Simulation summary

According to r2SCAN, Ti8N5 in P-4m2 has a MCIA on AlN(0001) (mismatch ≤ 2%) of 226 Å². According to r2SCAN, Sc3TaN4 in Cmmm has a MCIA on AlN(0001) (mismatch ≤ 2%) of 17 Å² and a strain ε at the optimal simple lattice match with AlN(0001) of 1.3 %.